Simulation summary

Compound & System & Theory & Remark & Apparent activation energy relative to the separated reactants [eV] & Transition-state energy relative to the adsorbed state [eV] & Inhibitor-induced shift in transition-state energy (inhibited minus uninhibited surface, each at its best site) [eV] & ΔEr for forming the adsorbed products from the non-interacting reactants [eV] & Reaction energy including product desorption, relative to the separated reactants [eV] \\
\hline
methylated amorphous SiO2 as a model for SiOCH, with 2.8 Si–CH3 nm⁻² and 1.4 OH nm⁻² & reaction O-H* + AlEt3 → O-AlEt2* + C2H6 (AlEt3 = triethylaluminium) at a full inhibitor layer of (dimethylamino)trimethylsilane (bound by SiMe3(NMe2) + H* → SiC3H9* + C2H7N; 0.7 per nm²), 1.45 nm² periodic slab model & r2SCAN+rVV10 & not checked against measurements; one patch of a glass that a learned potential made; the slab may have a lower form & 0.43 & 1.25 & 1.22 & -1.73 & -1.42 \\